First-principles data

When trigonal Na₂PbS₂ (space group No. 164) is calculated with PBEsol, the direction-averaged hole mass mh (harmonic mean) is 0.907 mₑ, the Hill shear modulus is 20.48 GPa, the Young's modulus (Voigt–Reuss–Hill average) is 52.74 GPa, the elastic modulus C11 is 68.92 GPa and the elastic modulus C12 is 29.97 GPa.

When Cd4SSe2Te (space group P-4m2) is calculated with GAM (remark: without LO-TO splitting), the highest phonon wavenumber at q = 0 (without LO–TO splitting) is 225 cm^-1.

We ran PBEsol on monoclinic CsRbAuSb (space group No. 11) (using the CsRbAgSb cell parameters) (remark: without LO-TO splitting) and found that its highest phonon wavenumber at q = 0 (without LO–TO splitting) is 176 cm^-1.

We ran r²SCAN on rhombohedral bismuth (space group No. 166) (uniaxial [1-100] strain of +3%) (remark: without LO-TO splitting) and found that its highest phonon wavenumber at q = 0 (without LO–TO splitting) is 113 cm^-1. When unstrained Bi (rhombohedral, R-3m) is measured, the highest zone-centre phonon is 100 cm⁻¹ (inelastic neutron scattering).

We ran r²SCAN on orthorhombic Hf₂ZrN (space group No. 65) (uniaxial [010] strain of +1.2%) (remark: without LO-TO splitting) and found that its highest phonon wavenumber at q = 0 (without LO–TO splitting) is 612 cm^-1.

We ran CAM-B3LYP on hexagonal diamond silicon and found that its calculated minimum vertical band gap is 4.511 eV. Measurements on Si (Fd-3m) find a smallest direct gap of 3.43 eV (0 K, at zone centre).

We ran LAK on orthorhombic Cd₃SSeTe (space group No. 44) and found that its calculated E_gap is 1.2 eV.

We ran rVV10 on rhombohedral LuH₂Cl (space group No. 166) and found that its elastic modulus C13 is 11.18 GPa, its elastic modulus C33 is 50.79 GPa, its elastic modulus C44 is 11.09 GPa and its Poisson's ratio (Hill) is 0.255.